Calculated properties

formula & symmetry & theory & D(E) averaged from about 0.4 eV below to about 0.4 eV above E$_{F}$ [states/eV per atom] \\
\hline
Ta & P6$_{3}$/mmc & HSE06 & 0.532 \\